First-principles data

crystal, system, functional, isotropic ¹³C hyperfine coupling a [MHz], axial ¹³C hyperfine coupling b (A∥ = a + 2b) [MHz], net spin on the atom (in its Voronoi cell) [electrons], net s spin on the atom (in its PAW sphere) [electrons], net p spin on the atom (in its PAW sphere) [electrons]
4H-SiC, "B_Si-B_Si pair, 4H polytype, charge -1, spin 1/2, on the hexagonal site of Si and the hexagonal site of Si, about C1 symmetry, nucleus: C with 4 Si at 1.88 to 1.89 Å, 2.96 Å from the atom with the most spin", HSE06, 14.1, 3.87, 0.035, 0.003, 0.020